Computed values

When orthorhombic calcium palladium nickel phosphide (CaPdNiP2) (No. 22) is calculated with PBEsol+DMFT, the maximum long-time d-shell magnetic moment in the paramagnetic phase is 0.080 μ_B, the maximum short-time (τ = 0) d-shell moment is 0.971 μ_B and the quasiparticle mass renormalization is 1.228.
We ran PBEsol+DMFT on hexagonal hafnium cobalt phosphide (HfCoP) (No. 189) (on the lattice of NbCoP) and found that its maximum long-time d-shell magnetic moment in the paramagnetic phase is 0.193 μ_B, its maximum short-time (τ = 0) d-shell moment is 1.384 μ_B and its quasiparticle mass renormalization is 1.292.
We ran PBEsol+DMFT on V2Pt3Zn (P4/mmm) (+1.5% uniaxial strain along [001], other dimensions held) and found that its maximum long-time d-shell magnetic moment in the paramagnetic phase is 0.419 μ_B, its maximum short-time (τ = 0) d-shell moment is 1.961 μ_B and its quasiparticle mass renormalization is 1.379.
When orthorhombic ruthenium tetraphosphide (No. 20) is calculated with PBEsol+DMFT, the maximum long-time d-shell magnetic moment in the paramagnetic phase is 0.000 μ_B and the maximum short-time (τ = 0) d-shell moment is 1.348 μ_B.
We ran PBEsol+DMFT on cubic CrRu intermetallic (No. 221) and found that its maximum long-time d-shell magnetic moment in the paramagnetic phase is 1.457 μ_B, its maximum short-time (τ = 0) d-shell moment is 2.475 μ_B and its quasiparticle mass renormalization is 2.266.
We ran PBEsol+DMFT on trigonal HfTi2SiC4 (No. 156) (-0.8% biaxial strain in the (0001) plane) and found that its maximum long-time d-shell magnetic moment in the paramagnetic phase is 0.000 μ_B and its maximum short-time (τ = 0) d-shell moment is 1.477 μ_B.
When orthorhombic manganese iron cobalt boride (MnFeCo6B4) (No. 38) is calculated with PBEsol+DMFT, the maximum long-time d-shell magnetic moment in the paramagnetic phase is 2.332 μ_B and the maximum short-time (τ = 0) d-shell moment is 2.848 μ_B.
When tetragonal MgZr2Ti intermetallic (No. 123) is calculated with PBEsol+DMFT, the maximum long-time d-shell magnetic moment in the paramagnetic phase is 0.095 μ_B, the maximum short-time (τ = 0) d-shell moment is 1.627 μ_B and the quasiparticle mass renormalization is 1.033.
We ran PBEsol+DMFT on tetragonal LaCr2Si2C (No. 123) and found that its maximum long-time d-shell magnetic moment in the paramagnetic phase is 0.636 μ_B, its maximum short-time (τ = 0) d-shell moment is 1.994 μ_B and its quasiparticle mass renormalization is 1.639.
We ran PBEsol+DMFT on cubic MnV2O4 (remark: not the ground state) and found that its maximum long-time d-shell magnetic moment in the paramagnetic phase is 4.802 μ_B and its maximum short-time (τ = 0) d-shell moment is 4.822 μ_B.
We ran PBEsol+DMFT on cubic VCu3 intermetallic (No. 221) (on the lattice of VIr3) and found that its maximum long-time d-shell magnetic moment in the paramagnetic phase is 3.170 μ_B and its maximum short-time (τ = 0) d-shell moment is 3.383 μ_B.
When orthorhombic WMoIrPt intermetallic (No. 47) is calculated with PBEsol+DMFT, the maximum long-time d-shell magnetic moment in the paramagnetic phase is 0.141 μ_B, the maximum short-time (τ = 0) d-shell moment is 1.742 μ_B and the quasiparticle mass renormalization is 1.071.
When L10 NiFe (No. 123) (+0.5% biaxial strain in the (110) plane) is calculated with PBEsol+DMFT, the maximum long-time d-shell magnetic moment in the paramagnetic phase is 2.234 μ_B and the maximum short-time (τ = 0) d-shell moment is 2.586 μ_B.
When A15 V3Ge is calculated with PBEsol+DMFT, the maximum long-time d-shell magnetic moment in the paramagnetic phase is 0.317 μ_B, the maximum short-time (τ = 0) d-shell moment is 1.887 μ_B and the quasiparticle mass renormalization is 1.324.
We ran PBEsol+DMFT on cubic TiNb2Mo intermetallic (No. 225) and found that its maximum long-time d-shell magnetic moment in the paramagnetic phase is 0.289 μ_B, its maximum short-time (τ = 0) d-shell moment is 1.754 μ_B and its quasiparticle mass renormalization is 1.170.
We ran PBEsol+DMFT on cubic nickel copper telluride (NiCuTe) (No. 216) and found that its maximum long-time d-shell magnetic moment in the paramagnetic phase is 0.070 μ_B, its maximum short-time (τ = 0) d-shell moment is 0.928 μ_B and its quasiparticle mass renormalization is 1.206.
We ran PBEsol+DMFT on orthorhombic W3Mn intermetallic (No. 65) and found that its maximum long-time d-shell magnetic moment in the paramagnetic phase is 1.970 μ_B and its maximum short-time (τ = 0) d-shell moment is 2.710 μ_B.
When tetragonal zirconium ruthenium silicide (Zr2RuSi2) (No. 127) is calculated with PBEsol+DMFT, the maximum long-time d-shell magnetic moment in the paramagnetic phase is 0.080 μ_B, the maximum short-time (τ = 0) d-shell moment is 1.477 μ_B and the quasiparticle mass renormalization is 1.044.
When ScRh2NiB (P4/mmm) is calculated with PBEsol+DMFT, the maximum long-time d-shell magnetic moment in the paramagnetic phase is 0.035 μ_B and the maximum short-time (τ = 0) d-shell moment is 1.188 μ_B.
When orthorhombic copper(I) chromite (No. 63) (at 1.5 GPa) is calculated with PBEsol+DMFT, the maximum long-time d-shell magnetic moment in the paramagnetic phase is 2.885 μ_B and the maximum short-time (τ = 0) d-shell moment is 3.036 μ_B.
When tetragonal strontium titanium niobium oxide (Sr2TiNbO6) (No. 87) (+1% uniaxial strain along [110]) is calculated with PBEsol+DMFT, the maximum long-time d-shell magnetic moment in the paramagnetic phase is 0.146 μ_B, the maximum short-time (τ = 0) d-shell moment is 1.433 μ_B and the quasiparticle mass renormalization is 1.231.
We ran PBEsol+DMFT on tetragonal titanium platinum aluminum antimonide (Ti2Pt2AlSb) (No. 122) and found that its maximum long-time d-shell magnetic moment in the paramagnetic phase is 0.056 μ_B and its maximum short-time (τ = 0) d-shell moment is 1.593 μ_B.
When monoclinic NiCo4Pd intermetallic (No. 10) is calculated with PBEsol+DMFT, the maximum long-time d-shell magnetic moment in the paramagnetic phase is 1.035 μ_B, the maximum short-time (τ = 0) d-shell moment is 1.706 μ_B and the quasiparticle mass renormalization is 2.633.
We ran PBEsol+DMFT on VSeCl (C2/m) and found that its maximum long-time d-shell magnetic moment in the paramagnetic phase is 1.064 μ_B, its maximum short-time (τ = 0) d-shell moment is 2.063 μ_B and its quasiparticle mass renormalization is 2.478.
We ran PBEsol+DMFT on tetragonal palladium nickel germanide (PdNiGe) (No. 129) and found that its maximum long-time d-shell magnetic moment in the paramagnetic phase is 0.018 μ_B, its maximum short-time (τ = 0) d-shell moment is 0.970 μ_B and its quasiparticle mass renormalization is 1.135.
We ran PBEsol+DMFT on Mn2AlB2 MAB phase (Cmmm) (+1% uniaxial strain along [100]) and found that its maximum long-time d-shell magnetic moment in the paramagnetic phase is 0.491 μ_B, its maximum short-time (τ = 0) d-shell moment is 1.877 μ_B and its quasiparticle mass renormalization is 1.649.
We ran PBEsol+DMFT on cubic RhAu3 intermetallic (No. 221) and found that its maximum long-time d-shell magnetic moment in the paramagnetic phase is 0.236 μ_B, its maximum short-time (τ = 0) d-shell moment is 1.199 μ_B and its quasiparticle mass renormalization is 1.275.
We ran PBEsol+DMFT on infinite-layer LaNiO2 and found that its maximum long-time d-shell magnetic moment in the paramagnetic phase is 0.749 μ_B, its maximum short-time (τ = 0) d-shell moment is 1.081 μ_B and its quasiparticle mass renormalization is 9.713.
We ran PBEsol+DMFT on wurtzite-stannite MnCu2SiS4 and found that its maximum long-time d-shell magnetic moment in the paramagnetic phase is 4.791 μ_B and its maximum short-time (τ = 0) d-shell moment is 4.813 μ_B.
When tetragonal ordered Mg1.5Zn1.5Y2Mn (No. 139) is calculated with PBEsol+DMFT, the maximum long-time d-shell magnetic moment in the paramagnetic phase is 3.460 μ_B and the maximum short-time (τ = 0) d-shell moment is 3.580 μ_B.
We ran PBEsol+DMFT on Sr2Ru4Ge2AsP (Amm2) and found that its maximum long-time d-shell magnetic moment in the paramagnetic phase is 0.076 μ_B, its maximum short-time (τ = 0) d-shell moment is 1.431 μ_B and its quasiparticle mass renormalization is 1.114.
We ran PBEsol+DMFT on rhombohedral tungsten vanadium tantalum carbide (WV2TaC4) (No. 160) and found that its maximum long-time d-shell magnetic moment in the paramagnetic phase is 0.143 μ_B, its maximum short-time (τ = 0) d-shell moment is 1.753 μ_B and its quasiparticle mass renormalization is 1.140.